Simulation summary

Crystal & Space group & Case & Theory & Remark & Result \\
\hline
CaF2 & - & Al hopping between interstitial positions, fluorite-type, charge state +1 & RPA+ on HSE06's orbitals & r2SCAN's value in the smaller cell, where this and the later corrections are taken, differs from the larger cell's by 0.22 eV; this method missed its lab check & three-dimensional diffusion barrier 1.20 eV \\
SiC & - & Ca hopping between interstitial positions, 4H, charge state +2 & HSE06 & this method missed its lab check & E_mig (within the (0 0 1) plane) 2.74 eV \\
BN & - & Mn migration by the interstitial mechanism, zinc-blende, charge 0, unpaired electrons: 1 & HSE06 & If the spin changes on the way, to 3 unpaired electrons, the barrier in r2SCAN could be as low as 1.60 eV; If the spin changes on the way, to 3 unpaired electrons, the barrier in HSE06 could be as low as 1.38 eV; this method missed its lab check & three-dimensional diffusion barrier 1.82 eV \\
CsBr & - & Br migration by the vacancy mechanism, CsCl-type, charge +1 & r2SCAN & not checked against measurements & single-hop diffusion barrier at the shortest hop distance of 4.33 Å 0.35 eV \\
GaSb & - & Pd hopping between interstitial positions, zinc-blende, charge state 0 & RPA+ on HSE06's orbitals & - & three-dimensional diffusion barrier 0.32 eV \\
ZnS & - & H migration by the interstitial mechanism, zinc-blende, charge +1 & r2SCAN & this method missed its lab check & three-dimensional diffusion barrier 0.62 eV \\
BAs & - & Cu hopping between interstitial positions, zinc-blende, charge state +1 & r2SCAN & this method missed its lab check & three-dimensional diffusion barrier 1.16 eV \\
SiO2 & P3221, trigonal & Ag hopping between interstitial positions, α-quartz, charge state +1 & r2SCAN & - & migration barrier along [0 0 1] 0.07 eV; 3D migration energy E_m (upper bound) 0.89 eV \\
ZnSe & - & Al hopping between interstitial positions, zinc-blende, charge state +3 & HSE06 & In r2SCAN a form with the displaced host atom further from the guest, or the host further rearranged, lies up to 0.2 eV below the lowest compact form; this method missed its lab check & three-dimensional diffusion barrier 1.54 eV \\
SrTiO3 & I4/mcm, tetragonal & Cu hopping between interstitial positions, tetragonal, charge state +1 & HSE06 & - & three-dimensional migration energy 1.15 eV \\
CdInPSe & R3m, rhombohedral & vacancy-mediated Cd self-diffusion, ion charge: 2, path: the easiest & r²SCAN+rVV10 on a learned potential's paths & - & migration energy 0.99 eV \\
ordered MgTe0.2Se0.8 & I-4m2, tetragonal & Mg hopping between interstitial positions, ion charge: 2, path: the easiest & r²SCAN+rVV10 on a learned potential's paths & - & migration energy 0.23 eV \\
RbCaFe4As4 & P4/mmm, tetragonal & As hopping between interstitial positions, path: the easiest & r²SCAN on a learned potential's paths & - & migration energy 0.89 eV \\
GaAs & F-43m, cubic & Ru hopping between interstitial positions, zinc-blende, charge state 0, unpaired electrons: 2 & HSE06 & The search reached its limit of time before it had tried every likely hop, so a lower path is likelier than usual & three-dimensional migration energy 0.92 eV \\
TiO2 & - & Ar hopping between interstitial positions, anatase, charge state 0 & CCSD(T) embedded in RPA+ & this method missed its lab check & three-dimensional diffusion barrier 0.58 eV \\
MnSiO3 & P21/c, monoclinic & Mn hopping between interstitial positions, ion charge: 2, path: the easiest & HSE06 on a learned potential's paths & - & migration energy 1.60 eV \\
CdTe & - & K hopping between interstitial positions, zinc-blende, charge state +1 & RPA+ on r²SCAN's orbitals & this method missed its lab check & three-dimensional diffusion barrier 0.94 eV \\
In4Se3 & Pnnm, orthorhombic & Se hopping between interstitial positions, path: the easiest & HSE06 on a learned potential's paths & - & migration energy 0.82 eV \\
YF3 & - & vacancy-mediated F self-diffusion, orthorhombic, charge state +1 & HSE06 & not checked against measurements & single-hop diffusion barrier at the shortest hop distance of 2.51 Å 0.08 eV \\
GeO2 & P42/mnm, tetragonal & vacancy-mediated Ti diffusion on the Ge sublattice, rutile, charge state -4 & r2SCAN & - & migration barrier along [0 0 1] 3.51 eV; highest solute-jump saddle-point energy E_sp 3.51 eV; 3D migration energy E_m (upper bound) 3.58 eV \\
GaP & - & In hopping between interstitial positions, zinc-blende, charge state +1 & RPA+ on r²SCAN's orbitals & - & three-dimensional diffusion barrier 1.08 eV \\
AlN & - & Ni hopping between interstitial positions, wurtzite, charge state 0 & HSE06 & this method missed its lab check & E_mig (within the (0 0 1) plane) 0.91 eV \\
ZnTe & - & Mn hopping between interstitial positions, zinc-blende, charge state +2, unpaired electrons: 5 & RPA+ on r²SCAN's orbitals & this method missed its lab check & three-dimensional diffusion barrier 0.57 eV \\
Si & - & vacancy-mediated B diffusion on the Si sublattice, diamond-cubic, charge state 0, unpaired electrons: 1 & r2SCAN & this method missed its lab check & three-dimensional diffusion barrier 2.48 eV \\